First-principles data

formula & system & method & remark & result \\
\hline
a-In–Ga–Zn–O with cation ratio In:Ga:Zn = 5:1:6 & Zn atom (bonded to 4 O at 1.94 to 2.05 Å) (the higher in coupling of 2 such), defect-free, quenched sample 6 & HSE06 on r2SCAN geometries & such values missed their lab check; a learned potential made the glass & C_Q(⁶⁷Zn) 21.0 MHz \\
reaction Ni(tmeda)Cl2* → Ni(tmeda)Cl* + Cl* on Ni/Si-terminated NiSi(111) precovered with 2.6 Si per nm² & 1.54 nm² cell, tmeda: tetramethylethylenediamine & r2SCAN+rVV10//rev-vdW-DF2 & the same calculation in rev-vdW-DF2 missed its lab check on clean surfaces' barriers; an adsorbed state may be short-lived; the surface itself rearranges; may be bound too weakly, as this method favours another spin; further bonds break past the saddle & reaction barrier measured from the adsorbed reactant 0.20 eV \\
HCl-modified a-InGaZnO4 (7.7 HCl per nm² added to the bare surface) & recoil ejection of GaCl from the surface, kick along the outward normal to the group GaCl as a whole with ligands that it shared with its neighbours, which has 3 Ga-O, 1 Ga-Cl and 1 Cl-Zn bonds to the surface and whose Ga lies 4.11 Å below the highest atom, 1.16 nm² cell at 0 K, one trajectory after a recoil of 12.54 eV, the departing fragment being the kicked atoms with any ligands that hung on them, less any that have broken away & r2SCAN molecular dynamics & may be off, as the trajectory didn't conserve energy well; a learned potential made the glass & height of the departing fragment above its starting position at 111.8 fs 3.52 Å; height of the departing fragment above its starting position at 137.9 fs 4.01 Å; height of the departing fragment above its starting position at 172.87 fs 4.50 Å; height of the departing fragment above its starting position at 219.51 fs 5.00 Å; height of the departing fragment above its starting position at 272.73 fs 5.50 Å; height of the departing fragment above its starting position at 328.76 fs 6.00 Å \\
As vacancy with added H near the Al2O3/In-terminated InAs(001) interface & 2.0 Å into the InAs from interface 1, the upper cation-terminated (001) face of InAs against Al2O3 & HSE06 & one site in one model; its depth differs with its charge; this method missed its lab check & A_iso(115In) of the atom with the highest spin population, q = -1 2048.2 MHz \\